Crystal; Space group; System; Theory; Remark; Surface energy γ [J m-2]
Y2AgSe; Cmcm; (001) surface, 8.3 Å film; PBEsol; -; 1.13
trigonal Co2GaGe2; P-3m1, No. 164; (0001)-oriented surface, film thickness 18.9 Å; r²SCAN+rVV10; doubtful: it includes the strain energy of another functional's geometry; 1.41